DFT-LDA predicts that ScZr<sub>4</sub>Co<sub>5</sub> in P4/mmm, No. 123 has a magnetic moment of 0.00 μB per atom.

HSE06 hybrid DFT predicts that a sheet of MnGeS<sub>4</sub> in C2/m, No. 12 (1L nanosheet) has a magnetic moment of 0.50 μB per atom.

r2SCAN meta-GGA gives PrSF in P4/nmm, No. 129 a magnetic moment of 0.67 μB per atom.

HISS gives the (110) facet of Rh<sub>4</sub>Co in I4/m, No. 87 (d<sub>slab</sub> = 4.2 Å) a magnetic moment of 1.70 μB per atom.

HSE06 hybrid DFT predicts that the (100) facet of Ni<sub>7</sub>Zn<sub>3</sub> in C2/m, No. 12 (d<sub>slab</sub> = 12.4 Å) (remark: doubtful: the run may have ended in a false, metastable or unconverged electronic or spin state) has a magnetic moment of 0.49 μB per atom.

HISS predicts that a (110) film of Ti2CO (about 8 Å thick, with V for the outermost Ti) has a magnetic moment of 0.38 μB per atom.

HSE06 hybrid DFT predicts that the (110) facet of HfFePtAl in F-43m, No. 216 (d<sub>slab</sub> = 4.4 Å) has a magnetic moment of 0.37 μB per atom.

DFT-LDA predicts that Ti<sub>2</sub>NiAl<sub>3</sub> in P6<sub>3</sub>/mmc, No. 194 (remark: doubtful) has a magnetic moment of 0.00 μB per atom.

r2SCAN meta-GGA gives ZrNbMn4 in P-3m1 a magnetic moment of 1.66 μB per atom.

HSE06 hybrid DFT gives the (110) facet of Mn<sub>2</sub>FeAs in F-43m, No. 216 (d<sub>slab</sub> = 6.0 Å) a magnetic moment of 2.50 μB per atom.

HSE06 hybrid DFT gives the (11-20) surface of SrMnTeO6 in P312 (5.1 Å film) a magnetic moment of 0.33 μB per atom.

r2SCAN meta-GGA gives V<sub>2</sub>MnSn<sub>3</sub>Si<sub>3</sub> in C2, No. 5 (remark: doubtful) a magnetic moment of 0.13 μB per atom.

HSE06 hybrid DFT predicts that the (10-10) facet of Co<sub>3</sub>Zn in R-3m, No. 166 (d<sub>slab</sub> = 5.1 Å) has a magnetic moment of 1.43 μB per atom.

PBEsol+SOC gives the (101) surface of Fe2PtPdNi2 in P4/mmm (5.1 Å film) a magnetic moment of 1.34 μB per atom.

r2SCAN meta-GGA predicts that the (010) facet of PtNi<sub>2</sub> in Cmcm, No. 63 (d<sub>slab</sub> = 11.0 Å) has a magnetic moment of 0.71 μB per atom.

DFT (PBEsol) gives FeMn<sub>5</sub>Pt<sub>4</sub> in Amm2, No. 38 (remark: doubtful) a magnetic moment of 1.15 μB per atom.